## aqueous cleavage of the Si-As bond of SiF3-AsH2 (a cluster model of arsenic-doped silicon) by HF, 3 further explicit waters, etchant at 1 mol/L, associative path
ωB97M-V/SMD//B3LYP-D4 results
remark: this method missed its lab check; a structure keeps a stray imaginary mode
electronic energy of the product complex relative to the separated reactants: -114.5 kJ/mol

## cleavage of the Ge–O bond by HF in water for the Ge(OH)3-OSiH3 cluster model of oxidized SiGe, 2 further explicit waters, etchant at 1 mol/L, associative path
ωB97M-V/SMD//B3LYP-D4 results
remark: this method missed its lab check
electronic energy of the product complex relative to the separated reactants: -43.1 kJ/mol